Calculated properties

At the r2SCAN+rVV10 level, GaPTeSe3 (space group P1) shows an electric field gradient V_zz at Ga of 2.63 ×10²¹ V/m², an EFG asymmetry parameter η at the Ga site of 0.49, a magnitude of C_Q(Ga) of 10.9 MHz, a highest NQR transition frequency for Ga of 5.65 MHz, an electric field gradient V_zz at P of -1.45 ×10²¹ V/m² and an EFG asymmetry parameter η at the P site of 0.35.
According to r2SCAN, CrBON (space group Pmc21) has an electric field gradient V_zz at Cr of -1.37 ×10²¹ V/m², an EFG asymmetry parameter η at the Cr site of 0.04, a magnitude of C_Q(Cr) of 4.97 MHz, a highest NQR transition frequency for Cr of 2.49 MHz, an electric field gradient V_zz at B of -1.59 ×10²¹ V/m² and an EFG asymmetry parameter η at the B site of 0.22.
According to r2SCAN, YSbO2S (space group P21/m) has an electric field gradient V_zz at Y of 3.55 ×10²¹ V/m², an EFG asymmetry parameter η at the Y site of 0.72, an electric field gradient V_zz at Sb of -26.1 ×10²¹ V/m², an EFG asymmetry parameter η at the Sb site of 0.33, a magnitude of C_Q(Sb) of 343 MHz and a highest NQR transition frequency for Sb of 101 MHz.
At the r2SCAN level, BaPa4O10 (space group I4/mmm) shows an electric field gradient V_zz at Ba of -22.9 ×10²¹ V/m², an EFG asymmetry parameter η at the Ba site of 0.00, a magnitude of C_Q(Ba) of 131 MHz and a highest NQR transition frequency for Ba of 65.3 MHz.
At the r2SCAN+rVV10 level, Ba2RhPd3Bi4 (space group P-4m2) shows an electric field gradient V_zz at Ba of 0.46 ×10²¹ V/m², an EFG asymmetry parameter η at the Ba site of 0.46, a magnitude of C_Q(Ba) of 2.60 MHz, a highest NQR transition frequency for Ba of 1.35 MHz, an electric field gradient V_zz at Rh of 1.73 ×10²¹ V/m² and an EFG asymmetry parameter η at the Rh site of 0.00.
According to r2SCAN, Ni2PtCu2Zn2 (space group C2/m) has an electric field gradient V_zz at Ni of 1.38 ×10²¹ V/m², an EFG asymmetry parameter η at the Ni site of 0.62, a magnitude of C_Q(Ni) of 5.41 MHz, a highest NQR transition frequency for Ni of 2.88 MHz, an electric field gradient V_zz at Cu of -2.45 ×10²¹ V/m² and an EFG asymmetry parameter η at the Cu site of 0.34.
According to r2SCAN+rVV10, K4HI2Cl (space group P2/m) has an electric field gradient V_zz at H of -0.019 ×10²¹ V/m², an EFG asymmetry parameter η at the H site of 0.07, a magnitude of C_Q(H) of 0.0013 MHz, a highest NQR transition frequency for H of 0.001 MHz, an electric field gradient V_zz at Cl of -1.51 ×10²¹ V/m² and an EFG asymmetry parameter η at the Cl site of 0.28.
According to r2SCAN+rVV10, Ba3Mg2P4 (space group C2/m) has an electric field gradient V_zz at Mg of -0.90 ×10²¹ V/m², an EFG asymmetry parameter η at the Mg site of 0.89, a magnitude of C_Q(Mg) of 4.33 MHz and a highest NQR transition frequency for Mg of 1.17 MHz.
At the r2SCAN+rVV10 level, NbSe5 (space group Cmcm) shows an electric field gradient V_zz at Nb of -2.72 ×10²¹ V/m², an EFG asymmetry parameter η at the Nb site of 0.78, a magnitude of C_Q(Nb) of 21.0 MHz and a highest NQR transition frequency for Nb of 3.32 MHz.
According to r2SCAN, Mn2TiTe4 (space group C2/m) has an electric field gradient V_zz at Mn of -0.84 ×10²¹ V/m², an EFG asymmetry parameter η at the Mn site of 0.52, a magnitude of C_Q(Mn) of 6.68 MHz, a highest NQR transition frequency for Mn of 1.91 MHz, an electric field gradient V_zz at Ti of -2.27 ×10²¹ V/m² and an EFG asymmetry parameter η at the Ti site of 0.24.
According to r2SCAN, Zr2NiPd3Al2 (space group P3m1) has an electric field gradient V_zz at Ni of -1.60 ×10²¹ V/m², an EFG asymmetry parameter η at the Ni site of 0.00, a magnitude of C_Q(Ni) of 6.27 MHz and a highest NQR transition frequency for Ni of 3.13 MHz.
At the r2SCAN level, La3SnO6 (space group Cmc21) shows an electric field gradient V_zz at Sn of -7.78 ×10²¹ V/m² and an EFG asymmetry parameter η at the Sn site of 0.95.
At the r2SCAN level, GaPSeS3 (space group P1) shows an electric field gradient V_zz at Ga of 2.47 ×10²¹ V/m², an EFG asymmetry parameter η at the Ga site of 0.40, a magnitude of C_Q(Ga) of 10.2 MHz, a highest NQR transition frequency for Ga of 5.24 MHz, an electric field gradient V_zz at P of 0.32 ×10²¹ V/m² and an EFG asymmetry parameter η at the P site of 0.91.
According to r2SCAN, Na2UO2(P2O7) (space group Pna21) has an electric field gradient V_zz at U of 95.8 ×10²¹ V/m² and an EFG asymmetry parameter η at the U site of 0.25.
At the r2SCAN+rVV10 level, C8H7BrO3 (space group C2/c) shows an electric field gradient V_zz at Br of 75.5 ×10²¹ V/m², an EFG asymmetry parameter η at the Br site of 0.03, a magnitude of C_Q(Br) of 564 MHz and a highest NQR transition frequency for Br of 282 MHz.
According to r2SCAN, Cr2HfS4 (space group C2/m) has an electric field gradient V_zz at Cr of -0.76 ×10²¹ V/m², an EFG asymmetry parameter η at the Cr site of 0.32, a magnitude of C_Q(Cr) of 2.75 MHz, a highest NQR transition frequency for Cr of 1.40 MHz, an electric field gradient V_zz at Hf of -9.16 ×10²¹ V/m² and an EFG asymmetry parameter η at the Hf site of 0.42.